## Sr6As3P [Cm]
hybrid DFT (HSE06) results
calculated bandgap energy: 1.2 eV

## orthorhombic Cu3Pt3Rh2 [C222]
PET-OMAD-S (machine-learned potential) results
remark: without LO-TO splitting
highest optical phonon frequency at Γ: 234 1/cm